According to DFT (LDA), Pca2₁ HfO₂ with 6.25% Y on cation sites, compensated by vacancies on 1.56% of O sites ((001) epitaxial film, -2% biaxial strain, alloy modeled by one Hf₃₀Y₂O₆₃ SQS) (remark: not checked against measurements) has a calculated band gap (counting any defect levels) of 3.4 eV.